First-principles data

Formula, Functional, Ir-C distance in the transition state (breaking bond) [Å], Magnitude of the transition state's imaginary frequency (rigid slab) [cm-1], Net Bader charge on the adsorbate in the transition state [e], Zero-point correction to the forward barrier [eV]
Ir(CH2CHCH2)3* fragmentation step giving Ir(CH2CHCH2)2* + CH2CHCH2* on an Ir(211) slab, rev-vdW-DF2, 2.38, 127, -0.26, -0.03